Computed values

Compound  Space group  Case  Theory  Remark  Result
SnNi3  Pmmn  with the a axis shorter than b  DFT-r2SCAN  not checked against measurements  open-sheet share of the Fermi surface area 100 %
C40 VSi2  -  -  PBEsol + Boltzmann transport  the same calculation in r2SCAN missed its lab check  electron mean free path λ along a at 295 K, from the ρλ product and the phonon-limited resistivity 2.77 nm; electron mean free path λ along c at 295 K, from the ρλ product and the phonon-limited resistivity 4.57 nm; current-weighted electron mean free path along the a axis at 295 K 3.33 nm; λ_e along c (current-weighted, T = 295 K) 6.22 nm